Calculated properties

According to r²SCAN, CrCu3S2Te2 (Cmm2, #35) has a cell volume per atom of 22.5 A^3/atom.